Calculated properties

We ran optB88-vdW//rev-vdW-DF2 on the elementary step CHCHCHCC* + * → CHCHCH* + C2* on Al-terminated RuAl(100) (remark: not checked against measurements) and found that its reaction energy with each species adsorbed separately is 0.24 eV.
We ran HSE06//r²SCAN+rVV10 on a rearranged form of fluorinated rutile TiO2(110), with terminal F and bridging F, after adsorbing 7.0 HF per nm² (1.15 nm² cell) (remark: a rebuilt layer, which a real surface needn't reach; sensitive to the slab's thickness) and found that its ΔV_vac relative to the unmodified surface, referenced to the bulk-like potential in the slab interior is -0.42 eV.